Within r2SCAN+rVV10 and r2SCAN, TaOI$_2$ (C2/m, No. 12) is found to have a strongest Raman line of 181 cm-1, a strongest Raman line percent of area of 30, a strongest Raman line efficiency of 1700 ×10⁻⁹ per cm per sr, a total Raman efficiency of 5800 ×10⁻⁹ per cm per sr and a mean electronic permittivity of 6.47.